Q: What does LDA give for As3Ca4Cu4Sb (No. 107)?
A: The theoretical band gap is 0.00 eV.

Task: estimate the RS-DDH result for Pb5SrTe6 (No. 12) (under 3 GPa pressure).
Answer: theoretical band gap 1.27 eV

Task: estimate the HISS result for Ga2B2P3Sb (R3m) (on the lattice of Al2B2P3Sb).
Answer: theoretical band gap 1.53 eV

Q: What does SCAN give for AuTlBr4 (C2/m) (-1.5% biaxial strain in the (010) plane)?
A: The theoretical band gap is 0.98 eV.